DFT results

Task: estimate the MACE-MPA-0 (machine-learned potential) result for a neutral Ag monovacancy (site 2 of 2) in Ag2MnAlS4 (I-4) (32-atom cell, from the pure elements).
Answer: E_f 0.82 eV

Task: estimate the MS1 result for the (311) surface of Cr (Im-3m) (3.8 Å film) (remark: doubtful).
Answer: N(E) within ~0.2 eV of E_F 0.751 states/eV per atom, degree of spin polarisation around E_F 0.38 % and maximum spin magnetic moment on a single atom 2.674 μB

Task: estimate the PET-OMAD-S (machine-learned potential) result for InAl5As6 (C2).
Answer: Voigt–Reuss–Hill shear modulus 33.71 GPa, E_Hill 86.19 GPa, Poisson's ratio (Voigt–Reuss–Hill average) 0.278, Vickers hardness (empirical model) 5.090 GPa, longitudinal acoustic velocity (polycrystalline average) 5.183 km/s and S-wave velocity of the polycrystalline material 2.872 km/s

Task: estimate the DFT-HSE06 result for neutral Pt on the Mg site (next to 4 Mg and 8 Pt) in Mg3Pt4Zn (I4/mmm) (32-atom cell).
Answer: N(E) within ~0.4 eV of E_F 0.217 states/eV per atom

Task: estimate the DFT-PBEsol result for a neutral Ga-on-Ta antisite (14-fold site) in Ta5GaB2 (Fmmm) (32-atom cell, from the pure elements).
Answer: E_f 1.19 eV

Q: What does DFT-HSE06 give for Al7PAs6 (Cm)?
A: The calculated largest energy gap near the Fermi level is 2.084 eV and the calculated highest occupied to lowest unoccupied eigenvalue gap is 2.084 eV.

Q: What does r2SCAN+rVV10 give for the (110) surface of Zr5Fe4Co (P4/mmm) (8.8 Å film) (remark: doubtful: it includes the strain energy of another functional's geometry)?
A: The surface energy γ is 2.13 J/m2.

Task: estimate the DFT-r2SCAN result for a S-for-F substitution in SrMnF6 (R-3m) (1 in 24) (remark: doubtful: the run may have ended in a false, metastable or unconverged electronic or spin state).
Answer: total spin moment per cell 13 μB

Q: What does DFT-HSE06 give for Li2CoSnS4 (Pc)?
A: The calculated largest energy gap near the Fermi level is 3.021 eV, the calculated highest occupied to lowest unoccupied eigenvalue gap is 3.021 eV and the maximum spin magnetic moment on a single atom is 2.592 μB.
When Li2CoSnS4 (Pc) is measured, the band gap is 2.42 eV (monoclinic).

Q: What does DFT-HSE06 give for a Pb-for-Al substitution in D03 Cu3Al (1 in 8) (remark: doubtful: it includes the strain energy of another functional's geometry)?
A: The substitutional energy is 1.71 eV.

Task: estimate the DFT-r2SCAN result for Ru2CoNi (P-6m2) (remark: doubtful: it includes the strain energy of another functional's geometry).
Answer: formation enthalpy 0.20 eV atom⁻¹

Q: What does r2SCAN+rVV10 give for the (110) surface of Ru2NiCu (P4/mmm) (5.4 Å film)?
A: The surface energy γ is 2.97 J/m2.